Q: What does r²SCAN+rVV10 give for Ag2AlBSe4 (space group I-4)?
A: The mass density is 5.49 g/cc, the signed distance to the hull of all other phases (positive above) is 33 meV atom⁻¹ and the cohesive energy is 3.81 eV atom⁻¹.

Task: estimate the DFT-r2SCAN result for Lu3Pt2Ga9 (space group Immm, No. 71).
Answer: formation energy from the elements -0.69 eV atom⁻¹

Task: estimate the r²SCAN+rVV10 result for LiSn2Te3(010) surface (space group Immm, No. 71).
Answer: work function φ 4.71 eV

Q: What does AMSET without the carriers' screening of phonons (r²SCAN's bands fitted to HSE06's, with spin-orbit coupling) give for Zn2TeS (space group Cm, No. 8)?
A: The polar optical phonon (POP) fraction of intrinsic hole scattering at 600 K is 91 %, the thermoelectric power factor (PF) anisotropy ratio, best/worst axis, with hole doping optimized for the best axis (AMSET, T = 600 K) is 55.2, the p-type PF_max (AMSET, best axis, 600 K) is 31.7 μW/(cm K²), the AMSET-predicted p-type electrical conductivity at a carrier density of 10¹⁹ cm⁻³ and T = 600 K is 27 S/cm and the AMSET-calculated mobility at 600 K for a hole concentration of 10¹⁹ cm⁻³ is 17 cm²/Vs.

Q: What does DFT-r2SCAN give for the (210) surface of Zr3Hg (space group Pm-3n)?
A: The E_surf is 1.88 J/m2.

Q: What does DFT-r2SCAN give for Ta4MoC4 (space group I4/m, No. 87)?
A: The cell volume per atom is 11.9 Å³/atom.

Task: estimate the r²SCAN+rVV10 result for Ge3WO6 (space group C2/c, No. 15).
Answer: K0 28 GPa

Q: What does DFT-r2SCAN give for Heusler Pd2MnAl(331) surface?
A: The E_surf is 1.56 J/m2.

Q: What does DFT-r2SCAN give for ThPtP (space group P-6m2, No. 187)?
A: The mass density is 12.40 g/cc, the signed distance to the hull of all other phases (positive above) is -33 meV atom⁻¹, the cohesive energy is 6.48 eV atom⁻¹ and the electronic DOS g(EF) is 0.68 per eV per atom.

Q: What does DFT-r2SCAN give for Ta2Ru5SiB2 (space group P4/mbm)?
A: The cell volume per atom is 12.5 Å³/atom.

Task: estimate the DFT-r2SCAN result for the (01-12) surface of ScAlCO (space group R-3m).
Answer: valence band maximum below the vacuum level 3.59 eV

Task: estimate the DFT-r2SCAN result for Gd2Cu2Sn (space group Cmmm, No. 65).
Answer: cell volume per atom 21.6 Å³/atom